Task: estimate the PBEsol result for rock salt silicon carbide [Fm$\bar{3}$m, No. 225].
Answer: density 4.051 g/cm³, mean distance to the nearest neighbour 2.018 Å, lattice constant a 4.036 Å and shortest distance from Si to another atom 2.018 Å
As measured, SiC (phase not stated) has a density of 3.21 g/cm³ (platelets).

Task: estimate the PBE result for GaAs (gallium arsenide) (under biaxial strain of +1.5% in the (110) plane).
Answer: density 4.945 g/cm³, mean distance to the nearest neighbour 2.499 Å, shortest distance from As to its first shell of neighbours 2.499 Å, longest distance from As to its first shell of neighbours 2.517 Å and strain normal to the (110) plane -0.685 %
In the lab, unstrained GaAs (F-43m) shows a density of 5.32 g/cm³ (semi-insulating).

Task: estimate the PBE result for VPdSi [P$\bar{6}$2m, No. 189] (remark: not the ground state).
Answer: density 7.194 g/cm³, mean distance to the nearest neighbour 2.464 Å, lattice constant a 6.281 Å, lattice constant c 3.759 Å and mean distance from the Pd site to its 4 nearest neighbours 2.424 Å

Task: estimate the PBE result for TaNbCr$_3$Mn [R3m, No. 160].
Answer: density 9.797 g/cm³, mean distance to the nearest neighbour 2.572 Å, lattice constant a 4.858 Å, lattice constant c 12.06 Å and mean distance from the Cr site to its 6 nearest neighbours 2.436 Å

Q: What does PBE give for CdZn3Te4 [P3m1]?
A: The density is 5.460 g/cm³, the mean distance to the nearest neighbour is 2.698 Å, the lattice constant a is 4.435 Å, the lattice constant c is 14.62 Å and the mean distance from the Te site to its 4 nearest neighbours is 2.726 Å.

Task: estimate the PBE result for c-boron nitride.
Answer: density 3.471 g/cm³, mean distance to the nearest neighbour 1.568 Å, lattice constant a 3.621 Å and mean distance from the B site to its 4 nearest neighbours 1.568 Å
In experiments on BN (F-43m), the density is 3.487 g/cm³ (c-BN, 298 K) and a = 3.62 Å (zincblende, 298 K).

Task: estimate the PBEsol result for Y$_2$Ga$_3$Al$_2$N$_7$ [R3m, No. 160].
Answer: density 6.098 g/cm³, mean distance to the nearest neighbour 2.158 Å, lattice constant a 3.114 Å, lattice constant c 52.44 Å and mean distance from the Ga site to its 6 nearest neighbours 2.157 Å

Task: estimate the PBE result for hcp nickel.
Answer: density 8.931 g/cm³, mean distance to the nearest neighbour 2.483 Å, lattice constant a 2.483 Å, lattice constant c 4.088 Å and mean distance from the Ni site to its 12 nearest neighbours 2.490 Å
When Ni (P63/mmc) is measured, a = 2.495, c = 4.088 Å (α, hcp, 298 K). When Ni (Fm-3m) is measured, the density is 8.902 g/cm³ (99.95% pure).

Task: estimate the PBE result for Lu2Ru2GeSi [Pmn21].
Answer: density 10.18 g/cm³, mean distance to the nearest neighbour 2.619 Å, lattice constant a 4.277 Å, lattice constant b 6.893 Å and mean distance from the Lu site to its 16 nearest neighbours 3.175 Å

Q: What does PBE+D3(BJ) give for ZrSSe [P2/m, No. 10]?
A: The density is 4.838 g/cm³, the mean distance to the nearest neighbour is 2.600 Å, the lattice constant a is 5.914 Å, the lattice constant b is 3.683 Å, the lattice constant c is 6.375 Å and the β of the conventional cell is 91.08 °.

Task: estimate the r²SCAN result for NiSc [Pm-3m] (+3% biaxial strain in the (001) plane).
Answer: density 5.357 g/cm³, mean distance to the nearest neighbour 2.755 Å, shortest distance from Sc to its first shell of neighbours 2.755 Å, longest distance from Sc to its first shell of neighbours 2.755 Å and strain normal to the (001) plane -3.175 %

Q: What does PBE give for Cd$_2$SiO$_4$ (cadmium orthosilicate) [Pbam, No. 55]?
A: The density is 6.726 g/cm³, the mean distance to the nearest neighbour is 1.958 Å, the lattice constant a is 5.476 Å, the lattice constant b is 9.718 Å, the lattice constant c is 2.941 Å and the mean distance from the Si site to its 6 nearest neighbours is 1.861 Å.